First-principles data

- P21/c monoclinic phase of ZrO2 with Al dopants on 3.12% of cation sites and V co-dopants on 3.12%, relaxed lattice parameters and positions (zero stress), one Zr30AlVO64 SQS, no configurational averaging: r2SCAN+rVV10 mean net Bader charge of Al 2.60 e, mean net Bader charge of Zr 2.68 e, mean net Bader charge of V 2.36 e, mean net Bader charge of O -1.33 e
- antipolar orthorhombic (Pbca) ZrO2 with Al on 12.5% of the cation sites and compensating vacancies on 3.12% of the O sites, clamped to the polar phase's (111) plane at +2% biaxial strain, in its own lowest orientation, one quasi-random Zr28Al4O62 cell: r2SCAN+rVV10 (remark: the antipolar phase is strongly distorted) mean net Bader charge of Al 2.58 e, mean net Bader charge of Zr 2.69 e, mean net Bader charge of O -1.38 e